{"formula": "ruthenium metal", "sg": "P6_3/mmc, No. 194", "case": "defect pair of copper and off-center chlorine, each replacing one ruthenium atom,, 96-site supercell, 3.68 Å apart, on lattice sites 4.27 Å apart, sharing 3 host neighbours, Cl beside 3 Ru", "xc": "r²SCAN", "remark": "this method missed its lab check on indium's pairs in Cu and Ag; may include binding to the vacancy beside Cl", "pair binding energy (positive when binding is favorable) [eV]": -0.051}
{"formula": "molybdenum", "sg": "Im-3m, no. 229", "case": "F-N complex (off-center substitutional F at the Mo site, interstitial N), 108-site cell, pair separation 2.30 Å, no common host neighbours, F with 3 and N with 5 Mo neighbours", "xc": "r²SCAN", "remark": "not checked against measurements; may include binding to the vacancy beside F; the interaction reaches far, so further shells and periodic images may matter", "pair binding energy (positive when binding is favorable) [eV]": 1.257}
{"formula": "lone Bi atom on a substrate-free pristine 1T-ZrS2 single layer", "xc": "RPBE on r2SCAN+rVV10 geometries", "remark": "the same calculation in r2SCAN+rVV10 missed its lab check; may not be converged", "E_b at the lowest-energy site, relative to the free atom (positive = bound) [eV]": 0.25}
{"formula": "one Re atom on a free-standing 1H-NbS2 monolayer with a top-bottom S vacancy pair at the closest possible separation", "xc": "RPBE on rev-vdW-DF2 geometries", "remark": "the same calculation in r2SCAN+rVV10 missed its lab check", "E_b at the lowest-energy site, relative to the free atom (positive = bound) [eV]": 5.70, "ΔE_TS for atom permeation, referenced to the gas-phase atom [eV]": -3.60, "energy of the most strongly bound site measured from the adatom state on the pristine sheet [eV]": -0.08, "energy difference between the penetration transition state and an adatom on the pristine sheet, positive if the transition state is higher [eV]": 2.01}